r²SCAN gives Hf3GeC (Cmcm) an intensity reflection coefficient at 450 nm of 42 %, an intensity reflection coefficient at 550 nm of 42 %, an intensity reflection coefficient at 633 nm of 43 % and an intensity reflection coefficient at 650 nm of 44 %.

r²SCAN gives MgAg2Ga6 (P6/mmm) an intensity reflection coefficient at 450 nm of 84 %, an intensity reflection coefficient at 550 nm of 87 %, an intensity reflection coefficient at 633 nm of 89 % and an intensity reflection coefficient at 650 nm of 89 %.

r²SCAN predicts that PdAu6Zn8 (R-3) has an intensity reflection coefficient at 450 nm of 65 %, an intensity reflection coefficient at 550 nm of 73 %, an intensity reflection coefficient at 633 nm of 78 % and an intensity reflection coefficient at 650 nm of 78 %.

r²SCAN gives NiCu5Zn (Cm) an intensity reflection coefficient at 450 nm of 61 %, an intensity reflection coefficient at 550 nm of 66 %, an intensity reflection coefficient at 633 nm of 68 % and an intensity reflection coefficient at 650 nm of 69 %.